Compound, Symmetry, Theory, Formation energy per atom [eV/atom]
As2 Co1 Si2 Zn1, "R3m, No. 160", PBEsol, 0.0